Q: What does PET-OMat-S (machine-learned potential) give for MnVP2 (P-3m1)?
A: The elastic constant C44 is 202.2 GPa, the Poisson's ratio (Hill average) is 0.238, the longitudinal speed of sound in a polycrystal is 7.022 km/s, the transverse speed of sound in a polycrystal is 4.116 km/s and the elastic Debye temperature is 581.2 K.

Q: What does PET-OMat-S (machine-learned potential) give for Co9PtNi2 (P4/mmm)?
A: The elastic constant C44 is 140.5 GPa, the Poisson's ratio (Hill average) is 0.239, the longitudinal speed of sound in a polycrystal is 5.250 km/s, the transverse speed of sound in a polycrystal is 3.073 km/s and the elastic Debye temperature is 452.3 K.